Calculated properties

With r2SCAN, we obtain for CuAg2O in C2/m an average distance between Ag and its 2 nearest neighbours of 2.358 angstrom and an average distance between Cu and its 2 nearest neighbours of 2.003 angstrom.

Calculations on Sb7PS12 in Pm with rev-vdW-DF2 yield an electron effective mass m* of 0.46 m_0.

Calculations on neutral V_Rh in RhCo6Pt in P4/mmm (supercell of 32 atoms) with PBEsol+DMFT yield a largest long-lived d-shell local moment in the paramagnetic state of 1.194 μB and a largest instantaneous d-shell magnetic moment of 1.769 μB.

With vdW-DF-cx, we obtain for neutral V_Bi in AuBiO2 in C2/m (32-atom cell, μ_i = μ_i(pure element)) (remark: doubtful: it includes the strain energy of another functional's geometry) an E_f of 4.99 eV.

With r2SCAN, we obtain for the Fe2GeO5(010) surface in Cmcm (9.8 Å thin film) a D(E) averaged from about 0.2 eV below to about 0.2 eV above E_F of 0.116 states/eV per atom, a spin polarization near the Fermi level of -14.27 % and a maximum site-projected spin moment of 3.943 μB.

Calculations on Pt_Pd (next to 6 Cu and 8 Pd) in Pd7Cu4Ga in P-3m1 (substituted fraction x = 1/21) with HSE12 yield a D(E) averaged from about 0.4 eV below to about 0.4 eV above E_F of 0.251 states/eV per atom.

Calculations on the (11-20) surface of Fe7Co in P-6m2 (4.9 Å film) with PBEsol (remark: doubtful) yield a ⟨d_NN⟩ of 2.278 angstrom, a geometric slab thickness excluding atomic radii of 3.489 angstrom and a shortest nearest-neighbor distance of 2.244 angstrom.

Calculations on MgCu2GeTe4 in I-42m with r2SCAN yield a calculated largest gap near E_F of 0.365 eV and a calculated energy gap between occupied and unoccupied states of 0.365 eV.

Calculations on Y8Sb3Te4S in R-3m with r2SCAN yield a D(E) averaged from about 0.4 eV below to about 0.4 eV above E_F of 0.411 states/eV per atom.

Calculations on neutral V_Ta in a sheet of NiTa2S6 (supercell of 27 atoms) with PBEsol yield a D(E) averaged from about 0.4 eV below to about 0.4 eV above E_F of 0.197 states/eV per atom.

With LDA, we obtain for the Ta5Mo(100) surface in C2/m (19.6 Å thin film) (remark: doubtful: it includes the strain energy of another functional's geometry) a surface energy γ of 3.13 J m⁻².

With HSE06, we obtain for the MgGa2Al2(100) surface in I4/mmm (10.3 Å thin film) a calculated bandgap energy of 0.00 eV.

With rev-vdW-DF2, we obtain for a (10-10)-oriented film of Cs2CaCdI6 (≈7 Å thick, I → Cl substitution at the outermost I sites) a conduction band minimum below the vacuum level of 2.64 eV.

With r2SCAN, we obtain for Cl substituting for Se in CaYSe2 in R-3m (1 in 14) an energy of substitution of 1.17 eV.

With r2SCAN+SOC, we obtain for neutral V_Hf in Hf2Pd9Sn in P4/mmm (24-atom cell, μ_i = μ_i(pure element)) (remark: doubtful: it includes the strain energy of another functional's geometry) an E_f of 4.85 eV.

With r2SCAN, we obtain for a (010) film of Ba2YS3 (about 13 Å thick (on the ordered crystal's own axes), with Te for the outermost S) a work function Φ of 3.23 eV.

Calculations on B_C in TiC2O6 in P21/c (25% B-doped) with evGW0@r2SCAN (remark: doubtful) yield a calculated largest gap near E_F of 3.144 eV.

With LDA, we obtain for the Hf2Si(100) surface in I4/mcm (13.0 Å thin film) a D(E) averaged from about 0.2 eV below to about 0.2 eV above E_F of 0.664 states/eV per atom.

With r2SCAN, we obtain for a neutral Ti vacancy (next to 12 Fe, 3 Pt and 1 Ti) in Ti3Fe8Pt in P3m1 (36-atom cell, from the pure elements) (remark: doubtful) an E_f of 3.55 eV.

Calculations on an atomically thin sheet of Nb2RhS6 in C2/m (thickness 1 layer) with r2SCAN+D3(BJ) yield a ⟨d_NN⟩ of 2.385 angstrom, a geometric thickness (center to center of the outermost atoms) of 3.655 angstrom, an a of 3.213 angstrom and a b of 18.10 angstrom.

With r2SCAN, we obtain for the PtAu4Ag4(001) surface in I4/mmm (8.2 Å thin film) a surface energy γ of 1.11 J m⁻².

Calculations on RuCuAl2 in Fm-3m with LDA yield a D(E) averaged from about 0.2 eV below to about 0.2 eV above E_F of 0.401 states/eV per atom and a mean magnitude of the group velocity on the Fermi surface of 6.880 10⁵ m/s.

With HSE06, we obtain for Nb2Mn3Si in P63/mmc (remark: doubtful) an E_f of -0.01 eV atom⁻¹.

Calculations on Zn substituting for Li in LiCd2GaSe4 in I-4 (1 in 4) with r2SCAN yield an a of 5.958 angstrom, a lattice constant c of 11.78 angstrom, a ⟨d⟩ from the doped site to its 4 NNs of 2.488 angstrom and a volumetric strain based on volume per atom of 1.211 %.